Computed values

We ran r²SCAN+rVV10 with HSE06 band edges on a substitutional lithium impurity at the cadmium site in orthorhombic Zn4CdTe4Se (Imm2) (optimal growth conditions for forming the defect) and found that its E_form at the VBM (q = 0) is 0.82 eV and its E_form at the VBM (q = -1) is 0.86 eV.

When a substitutional sulfur impurity at the oxygen site in α-boron suboxide (optimal growth conditions for forming the defect) is calculated with r²SCAN with HSE06 band edges, the E_form at the VBM (q = 0) is 1.27 eV.